Calculated properties

4H-SiC, Mg dopant on a Si site neighboring an Al dopant on a Si site (MgSi–AlSi), 4H polytype, charge 0, spin 3/2, on the hexagonal site of Si and the quasi-cubic site of Si, about Cs symmetry, nucleus: Al with 4 C at 1.96 to 1.99 Å, part of the defect, 1.96 Å from the atom with the most spin; DD-PBE0 on HSE06 geometries (remark: the isotropic part lacks core polarization); isotropic ²⁷Al hyperfine coupling a -8.33 MHz; axial ²⁷Al hyperfine coupling b (A∥ = a + 2b) 1.11 MHz